Within rMS-RPBEl, TiTaVC$_{2}$ in #5 is found to have a cell volume per atom of 12.1 Å3/atom. Ba2LaBiO6 in C2/m was studied in r2SCAN+D3(BJ)-ATM, where its frequency of the lowest Γ-point optical mode (negative values denote imaginary frequencies) equals 58.18 cm⁻¹, its average ε$_{∞}$ equals 4.445 and its mean long-wavelength refractive index equals 2.108. MoPd4 in R-3m (-1.5% biaxial strain in the (0001) plane) was studied in TM, where its cell volume per atom equals 14.5 Å3/atom. Y3SbTe2 in Immm was studied in r2SCAN+D3(BJ), where its density of electronic states g(E) within roughly 0.2 eV on either side of the Fermi level equals 0.459 states/eV per atom. Within r2SCAN, Sr$_{2}$CuO$_{4}$ in #139 (at 4 GPa) (remark: without LO-TO splitting) is found to have a maximum zone-center phonon frequency (no LO-TO splitting) of 595 cm⁻¹. Within HSE03, La$_{2}$IrTe in #166 is found to have a C$_{13}$ of 48.37 GPa, a C$_{33}$ of 106.4 GPa, a C$_{44}$ of 33.69 GPa, an isotropic Poisson ratio (VRH) of 0.302, a v$_{L}$ (polycrystal) of 3.610 km/s and a transverse wave speed c$_{T}$ in a polycrystalline solid of 1.924 km/s. La$_{2}$Pt$_{2}$Hg in #71 was studied in PBEsol, where its bulk elastic modulus equals 96 GPa. Within WC, titanium(IV) oxide in #33 (-2% uniaxial strain along [010]) is found to have a calculated minimum direct energy gap of 3.318 eV. When unstrained TiO2 (anatase, I41/amd) is measured, the smallest direct gap is 3.5 eV. ZnMoN$_{2}$ in #186 (+1% biaxial strain in the (10-10) plane) was studied in r2SCAN+rVV10, where its density of electronic states g(E) within roughly 0.2 eV on either side of the Fermi level equals 0.021 states/eV per atom, its elastic strain energy equals 3.889 meV per atom and its average in-plane stress (σ$_{xx}$ + σ$_{yy}$)/2 (tensile > 0) equals 5.859 GPa. GdCuMnGe$_{2}$ in #119 (-2.4% biaxial strain in the (100) plane) was studied in PBEsol, where its density of electronic states g(E) within roughly 0.2 eV on either side of the Fermi level equals 0.539 states/eV per atom, its spin polarisation in the vicinity of the Fermi level equals -26.60 %, its largest single-site spin moment (m$_{max}$) equals 7.059 Bohr magnetons, its elastic strain energy equals 12.45 meV per atom and its average in-plane stress (σ$_{xx}$ + σ$_{yy}$)/2 (tensile > 0) equals -5.131 GPa. Within HSE06+BSE, BeZnI$_{4}$ in #23 is found to have a lowest direct exciton binding energy of 1.006 eV, a lowest bright exciton energy of 3.560 eV and an index of refraction n at a wavelength of 589 nm accounting for electron-hole attraction of 2.163. lithium niobite (LiNbO$_{2}$) (-1% biaxial strain in the (10-10) plane) was studied in PBEsol+DMFT, where its largest paramagnetic-state d-shell local moment at long times equals 0.080 Bohr magnetons and its largest equal-time local magnetic moment of any d shell equals 1.511 Bohr magnetons. MgHf$_{2}$Zr in #99 was studied in PET-MAD-S 1.6 (machine-learned potential), where its C$_{44}$ equals 53.08 GPa, its isotropic Poisson ratio (VRH) equals 0.347, its v$_{L}$ (polycrystal) equals 3.250 km/s, its transverse wave speed c$_{T}$ in a polycrystalline solid equals 1.571 km/s and its θ$_{D}$ from the mean sound velocity equals 186.2 K. Within PBEsol, Mg$_{8}$SnGe$_{3}$ in #221 is found to have a cell volume per atom of 22.4 Å3/atom. Within PBEsol, PtPdAgSi in P4mm is found to have an electron-phonon resistivity at 300 K of 8.5 μΩ cm. Y4Te3 in R-3m was studied in HSEsol, where its density of electronic states g(E) within roughly 0.2 eV on either side of the Fermi level equals 0.464 states/eV per atom. Y$_{2}$NiZnSi$_{2}$ in #25 was studied in PET-OMat-S (machine-learned potential) (remark: without LO-TO splitting), where its maximum zone-center phonon frequency (no LO-TO splitting) equals 360 cm⁻¹. Within r2SCAN, TaNbRu4Ir2 in I4/mmm is found to have a frequency of the lowest Γ-point optical mode (negative values denote imaginary frequencies) of 91.36 cm⁻¹. Within vdW-DF-cx, Mg2Zn5STe6 in R3m (remark: doubtful: it includes the strain energy of another functional's geometry) is found to have a heat of formation of -0.54 eV per atom. CdMg$_{7}$O$_{8}$ in #156 was studied in r2SCAN, where its heat of formation equals -2.64 eV per atom. Within PBEsol, MgLu$_{2}$GeO$_{6}$ in #148 is found to have a crystal density of 8.269 g/cm³, an average distance from each atom to its closest neighbor of 1.965 Å, an a of 5.396 Å, a length of lattice vector c of 12.97 Å and a mean distance between the lutetium site and the 3 closest atoms of 2.167 Å. Within PBEsol, BaCa3ZnAg in Imm2 is found to have a v$_{L}$ (polycrystal) of 3.360 km/s, a transverse wave speed c$_{T}$ in a polycrystalline solid of 1.916 km/s and a θ$_{D}$ from the mean sound velocity of 200.5 K. InGaSe2 in I4/mcm (on the lattice of InGaTe2) was studied in r2SCAN, where its average distance from each atom to its closest neighbor equals 2.707 Å and its mean distance between the selenium site and the 2 closest atoms equals 2.478 Å. Within PBEsol, BeHg$_{3}$S$_{4}$ in #215 is found to have a cell volume per atom of 22.1 Å3/atom. Within rev-vdW-DF2, Ru$_{2}$SiP in #123 (remark: doubtful) is found to have an average Fermi velocity of 4.708 10⁵ m/s. CdSnBr$_{6}$ in #148 was studied in PBEsol, where its m$_{h}$* (harmonic average over directions) equals 0.643 m_e, its G$_{H}$ equals 11.93 GPa, its E$_{Hill}$ equals 30.44 GPa, its C$_{11}$ equals 33.54 GPa and its C$_{12}$ equals 11.35 GPa. BaCa$_{2}$F$_{6}$ in #71 was studied in PBEsol, where its m$_{e}$* equals 0.53 m_e. Within LDA (VWN), Y$_{2}$PtAg in #38 is found to have a density of electronic states g(E) within roughly 0.2 eV on either side of the Fermi level of 0.647 states/eV per atom and an average Fermi velocity of 4.249 10⁵ m/s. BeZnS$_{2}$ in #115 was studied in PET-OMat-S+D3(BJ) (machine-learned potential), where its cell volume per atom equals 16.6 Å3/atom. Within PBEsol, Na2YBiO4 in P2/m is found to have a cell volume per atom of 14.3 Å3/atom. Ba$_{2}$ZrTiS$_{6}$ in #225 was studied in PBEsol (remark: without LO-TO splitting), where its maximum zone-center phonon frequency (no LO-TO splitting) equals 451 cm⁻¹. Within PBEsol+SOC, ZrVRu$_{2}$ in #123 is found to have a magnetization M of 0.16 μ_B/atom.